## Co5 Cu7 in Cmmm
r²SCAN results
formation energy: 0.1 eV/atom

## Mn5Si3-type Y₅Si₃, W_Si, 1-in-12 replacement
r²SCAN+SOC results
remark: doubtful: it includes the strain energy of another functional's geometry
substitution energy: 4.2 eV

## Ag4 Ge1 Sb3 Te8 in R3̄m, Se_Te (next to 3 Ag and 3 Sb), with 6.25% selenium
r²SCAN results
electronic density of states near the Fermi level (within about 0.4 eV): 0.260 states/eV per atom

## Pt2 Sc1 Zn1 (100) in I4̄m2, 5.7 Å thick film
PBEsol results
electron work function: 4.5 eV

## Mo4 Ta3, film, in (001) orientation,, ≈11-Å-thick layer, film plane {100} in the underlying cubic frame, outermost Mo exchanged for Nb
MS-PBEl results
electron work function: 3.9 eV

## Bi2 S2 Se1 in R3̄m, two-dimensional crystal, 1-layer
HSE06+D3 results
calculated direct gap Eg,dir: 2.172 eV

## Au2 In1 Mg7 in I4/mmm, Mg_Au (q = 0), 50-site supercell, all Δμ = 0 relative to the elemental phases
HSE06 results
remark: doubtful: it includes the strain energy of another functional's geometry
E_form: 2.4 eV

## Zn1 Zr5 (110) in P4/mmm, 4.5 Å thick film
PET-MAD-S 1.6 (machine-learned potential) results
surface energy per unit area: 1.5 J/m^2

## In3Se2S2 in C2/m
PET-OMat-S (machine-learned potential) results
bulk modulus B0: 38 GPa

## hexagonal pentatitanium trisilicide, Y_Ti (8-fold site), 1-in-20 replacement
mBEEF results
remark: doubtful: it includes the strain energy of another functional's geometry
substitution energy: 2.5 eV

## Bi2 Sc6 Zn1 in P6̄2m
PBEsol results
electronic density of states near the Fermi level (within about 0.4 eV): 1.334 states/eV per atom

## Ba1 Ga3 Ni1 (100) in I4mm, 11.0 Å thick film
PBEsol results
electronic density of states near the Fermi level (within about 0.2 eV): 0.683 states/eV per atom

## Ag1 Hf1 Mg1 Zr1 (110) in P4mm, 4.5 Å thick film
HSE06 results
electronic density of states near the Fermi level (within about 0.2 eV): 0.497 states/eV per atom

## Ir1 La1 Ni2 in R3m
PBEsol results
frequency of the lowest Γ-point optical mode (negative values denote imaginary frequencies): 42.11 1/cm

## C2 Mo3 N2 Ti1 in P3m1
PBEsol results
electronic density of states near the Fermi level (within about 0.4 eV): 0.430 states/eV per atom
spin polarization around the Fermi energy: -2.05 %
maximum local spin moment: 0.240 μB

## Al12Si in Im-3, (001) surface, 3.8 Å film
HSE06 results
calculated VBM–CBM gap: 0.0 eV

## Ni6Zn2Ge in P-62m, (10-10) surface, 11.7 Å film
HSE06 results
calculated VBM–CBM gap: 0.0 eV

## Al1 Ge1 Ta6 in Pm3̄
r²SCAN+SOC results
electronic density of states near the Fermi level (within about 0.4 eV): 1.012 states/eV per atom

## Ag1 Al1 in P3m1, Zn_Al (site 1 of 3), with 8.33% zinc
HSE06 results
electronic density of states near the Fermi level (within about 0.4 eV): 0.270 states/eV per atom

## Sc2InAlN4 in R3m
PBEsol results
calculated largest Eg near the Fermi energy: 0.914 eV
calculated HOMO-LUMO gap: 0.914 eV

## Nb5 V1 (100) in C2/m, 4.8 Å thick film
HSE06 results
electron work function: 3.6 eV

## Co2 Si1 Zn1 (110) in P4/mmm, 3.8 Å thick film
LDA results
electronic density of states near the Fermi level (within about 0.2 eV): 1.257 states/eV per atom

## Br1 F2 Hg1 Rb1 (110) in P2₁/m, 7.8 Å thick film
PBEsol results
ionization potential (IP): 6.8 eV

## ordered Ag₂Te₀.₅Se₂.₅ in I4/m, Cl_Se (next to 5 Ag and 1 Te), 1-in-15 replacement
PBEsol results
electronic density of states near the Fermi level (within about 0.4 eV): 0.416 states/eV per atom

## La2 O1 S2, film, in (010) orientation,, thickness t ≈ 8 Å (ordered-cell indices), Te substitution at the outermost S sites
PBEsol+D3(BJ) results
ionization potential (IP): 4.4 eV

## As6 Co6 Mn1 Ti2 in R3̄
SevenNet-l3i5 (machine-learned potential) results
cell volume per atom: 14 Å³/atom

## ordered CuIn₀.₇₅Ga₀.₂₅O₂ in P2/m
r²SCAN results
length of lattice vector a: 5.587 Å
b-axis lattice constant: 3.219 Å
unit-cell edge length c: 11.53 Å

## In7 Pd3 in Im3̄m, Au_Pd, 1-in-12 replacement
r²SCAN+rVV10 results
remark: doubtful
electronic density of states near the Fermi level (within about 0.4 eV): 0.202 states/eV per atom

## Hf2 Mo1 Si2 Ta1 in Pmc2₁
r²SCAN+D3(BJ)-ATM+SOC results
calculated VBM–CBM gap: 0.0 eV

## HfNbN2 in Pbcm
PBEsol results
electronic density of states near the Fermi level (within about 0.4 eV): 0.308 states/eV per atom
G_VRH: 177.6 GPa
E_VRH: 446.3 GPa
VRH Poisson's ratio: 0.256
longitudinal wave velocity of the polycrystalline aggregate: 6.900 km s⁻¹
polycrystalline transverse sound velocity: 3.949 km s⁻¹

## PtTeSeS3 in P-1
r²SCAN results
remark: doubtful: the gap is so narrow that the bands may be inverted
hole effective mass (harmonic mean over directions): 0.692 m_0

## Ba1 Cu1 Ir1 Rh1 in R3m
PBEsol+DMFT results
highest long-lived on-site d-electron moment in the paramagnetic (PM) phase: 0.223 μB
largest instantaneous d-shell moment m_inst: 1.173 μB
mass enhancement factor: 1.147